At the HSE06 level, a neutral gallium interstitial in Ga4InCuSe8 (space group P-42m, no. 111) (28-atom supercell, elemental reference states) (remark: doubtful: it includes the strain energy of another functional's geometry) shows a formation enthalpy of 2.44 eV.

At the PET-OMAD-S (machine-learned potential) level, a neutral Zn vacancy (next to 3 Sn) in BaSrZn2SiSn (space group P3m1) (24-atom cell, from the pure elements) shows a formation enthalpy of 0.96 eV.